DFT results

Task: estimate the r2SCAN result for CaPt₃As₂ (space group Imma).
Answer: formation energy -0.54 eV/atom

Task: estimate the r2SCAN result for Rb₂Be₃(CN₂)₄ (space group C222).
Answer: formation energy -0.58 eV/atom

Task: estimate the r2SCAN result for YbNiSb (space group F4̄3m).
Answer: formation energy -0.77 eV/atom

Q: What does PBE give for KAgS (space group Pnma)?
A: The formation energy is -0.73 eV/atom.

Task: estimate the r2SCAN result for Na2NpF6 (space group P321).
Answer: formation energy -3.60 eV/atom

Task: estimate the r2SCAN+rVV10 result for CoSBr (space group F4̄3m).
Answer: formation energy -0.50 eV/atom

Q: What does r2SCAN give for NaEuAlNbO6 (space group Cm)?
A: The formation energy is -2.97 eV/atom.

Q: What does HSE06 give for SrTaBO₅ (space group C2/c)?
A: The formation energy is -2.85 eV/atom.